Calculated properties

rev-vdW-DF2 run on N2H4 adsorbed on bare θ-TaN(0001), ending in Ta, coverage 1.12 per nm², intact (remark: the surface is metastable, as it has a lower form; at best metastable, as a reacted form is lower in r2SCAN+rVV10) finished: shortest adsorbate–surface N–Ta distance = 2.31 Å